Simulation summary

aqueous ligand substitution [TaO(OH)$_3$(H$_2$O)$_2$] + C$_7$H$_6$O$_2$ → [Ta(C$_7$H$_5$O$_2$)(OH)$_4$(H$_2$O)] + H$_2$O, ligand, in any protonation state: benzoate
functional: PBE0-D3(BJ)/SMD//B3LYP-D4 with no outer waters
remark: not checked against measurements, and ωB97M-V/SMD's mean absolute error on binding constants is 8.1 log units
log10 of the equilibrium constant at 25 °C: 5.4

aqueous ligand substitution [WOF$_3$(OH)(H$_2$O)] + HF → [WOF$_4$(H$_2$O)] + H$_2$O
functional: PBE0-D3(BJ)/SMD//B3LYP-D4 with 12 explicit outer waters
remark: not checked against measurements, and ωB97M-V/SMD's mean absolute error on binding constants is 1.8 log units
log10 of the equilibrium constant at 25 °C: -6.6

aqueous ligand substitution [Si(OH)$_4$] + C$_3$H$_4$O$_4$ → [Si(C$_3$H$_3$O$_4$)(OH)$_3$] + H$_2$O, ligand, in any protonation state: malonate
functional: LC-ωPBE-D3(BJ)/SMD//B3LYP-D4 with no outer waters
remark: not checked against measurements, and ωB97M-V/SMD's mean absolute error on binding constants is 8.1 log units
log10 of the equilibrium constant at 25 °C: -4.3

ligand-exchange equilibrium [Hf(OH)$_2$(H$_2$O)$_6$]²⁺ + C$_2$H$_2$O$_4$ ⇌ [Hf(C$_2$O$_4$)(H$_2$O)$_6$]²⁺ + 2 H$_2$O in water, ligand, in any protonation state: oxalate
functional: ωB97M-V/C-PCM//B3LYP-D4 with no outer waters
remark: not checked against measurements, and ωB97M-V/SMD's mean absolute error on binding constants is 8.1 log units
log10 of the equilibrium constant at 25 °C: 7.4

complexation reaction [MoO$_3$(C$_2$H$_3$O$_2$)(OH)]²⁻ + C$_2$H$_4$O$_2$ = [MoO$_3$(C$_2$H$_3$O$_2$)$_2$(H$_2$O)]²⁻ in water, ligand, in any protonation state: acetate
functional: ωB97M-V/SMD//B3LYP-D4 with 12 explicit outer waters
remark: not checked against measurements, and ωB97M-V/SMD's mean absolute error on binding constants is 1.8 log units; a species often fell apart among outer waters
log10 of the equilibrium constant at 25 °C: 2.7
standard Gibbs energy of reaction at 25 °C: -15.4 kJ/mol

aqueous ligand substitution [Ge(H$_2$PO$_4$)(OH)$_3$(H$_2$O)] + H$_3$PO$_4$ → [Ge(H$_2$PO$_4$)$_2$(OH)$_2$(H$_2$O)] + H$_2$O, ligand, in any protonation state: phosphate
functional: PBE0-D3(BJ)/SMD//B3LYP-D4 with 12 explicit outer waters
remark: not checked against measurements, and ωB97M-V/SMD's mean absolute error on binding constants is 1.8 log units; a species may have a lower form
log10 of the equilibrium constant at 25 °C: 3.0

the aqueous equilibrium [GeF(OH)3(H2O)] + HF ⇌ [GeF2(OH)2(H2O)2]
functional: r²SCAN-D4/SMD//B3LYP-D4 with no outer waters
remark: not checked against measurements, and ωB97M-V/SMD's mean absolute error on binding constants is 8.1 log units
log10 of the equilibrium constant at 25 °C: 1.8

complexation reaction [TiO(OH)$_4$]²⁻ + H$_4$SiO$_4$ = [Ti(H$_3$SiO$_4$)(OH)$_5$]²⁻ in water, ligand, in any protonation state: silicate
functional: ωB97M-V/C-PCM//B3LYP-D4 with no outer waters
remark: not checked against measurements, and ωB97M-V/SMD's mean absolute error on binding constants is 8.1 log units
log10 of the equilibrium constant at 25 °C: 7.5

aqueous ligand substitution [CrO$_2$(OH)$_2$] + H$_4$SiO$_4$ → [CrO$_2$(H$_3$SiO$_4$)(OH)] + H$_2$O, ligand, in any protonation state: silicate
functional: ωB97M-V/C-PCM//B3LYP-D4 with no outer waters
remark: not checked against measurements, and ωB97M-V/SMD's mean absolute error on binding constants is 8.1 log units
log10 of the equilibrium constant at 25 °C: -0.8

reaction of [SiO(H$_2$SiO$_4$)(OH)$_2$]²⁻ with H$_4$SiO$_4$ in water to give [SiO(H$_2$SiO$_4$)(H$_3$SiO$_4$)(OH)]²⁻ and H$_2$O, ligand, in any protonation state: silicate
functional: r²SCAN-D4/SMD//B3LYP-D4 with 12 explicit outer waters
remark: not checked against measurements, and ωB97M-V/SMD's mean absolute error on binding constants is 1.8 log units
log10 of the equilibrium constant at 25 °C: 4.4

aqueous equilibrium [Ti(OH)4(H2O)2] + H3P2O7⁻ + H⁺ ⇌ [TiO(H2P2O7)(H2O)3] + 2 H2O, ligand, in any protonation state: pyrophosphate
functional: ωB97M-V/SMD//B3LYP-D4 with 12 explicit outer waters plus a DLPNO-CCSD(T) correction found without them
remark: not checked against measurements, and ωB97M-V/SMD's mean absolute error on binding constants is 1.8 log units; a species often fell apart among outer waters
log10 of the equilibrium constant at 25 °C: 22.1

the aqueous equilibrium [MoO3(C2H3O2)]⁻ + C2H4O2 ⇌ [MoO3(C2H3O2)(C2H4O2)]⁻, ligand, in any protonation state: acetate
functional: PBE0-D3(BJ)/SMD//B3LYP-D4 with no outer waters
remark: not checked against measurements, and ωB97M-V/SMD's mean absolute error on binding constants is 8.1 log units
log10 of the equilibrium constant at 25 °C: -1.8